Computed values

TiSnS₂Se₂ [P3̄m1, no. 164] by rev-vdW-DF2 (remark: without LO-TO splitting) => ω_max(Γ) 305 1/cm
In₃AlSbAs₃ [Amm2, no. 38] by GGA-PBEsol (remark: without LO-TO splitting) => ω_max(Γ) 333 1/cm
Cu₂YGaSe₄ [I4̄2m, no. 121] by GGA-PBEsol (remark: doubtful) => effective mass of electrons 0.28 mₑ
MgPb₂SnS₄ [P2/m, no. 10], +2.4% uniaxial strain along [100] by GGA-PBEsol => minimum optical phonon frequency ω_min at the Γ point (imaginary modes negative) 41.96 1/cm
Ba₂Tl₂O₅ [Ima2, no. 46] by GGA-PBEsol => enthalpy of formation -1.65 eV atom⁻¹
BaSr2O3 [Immm] by AM05 (remark: doubtful) => effective mass of electrons 0.49 mₑ
Cd2HgZnTe4 [Pmm2] by HSE => theoretical smallest direct gap 1.127 eV
FeNi₅ [P6̄2m, no. 189] by GGA-PBEsol => net spin moment 0.96 μB per atom
SiC [I212121] by DFT-LDA => enthalpy of formation 0.55 eV atom⁻¹ [experiment: SiC (phase not stated): formation enthalpy = -15 kcal/mol (298 K)]
Pb₂GeSn [R3̄m, no. 166] by GGA-PBEsol => near-Fermi-level density of states (DOS, window half-width ≈ 0.2 eV) 0.210 states/eV per atom, polycrystalline shear modulus in the Voigt-Reuss-Hill approximation 15.46 GPa, isotropic Young's modulus in the Voigt–Reuss–Hill (VRH) scheme 40.72 GPa, C11 60.22 GPa, C12 25.28 GPa, C13 24.68 GPa
Pt₄Ni₆LiAu [I4/mmm, no. 139] by MACE-MPA-0 (machine-learned potential) => C44 98.50 GPa, polycrystalline Poisson's ratio ν (Hill average) 0.307, polycrystalline longitudinal sound velocity 4.370 km/s, transverse sound velocity vt of the polycrystalline aggregate 2.307 km/s, θD^el 323.7 K
MgAs2 [I4122] by GGA-PBEsol (remark: doubtful) => static εr 16.4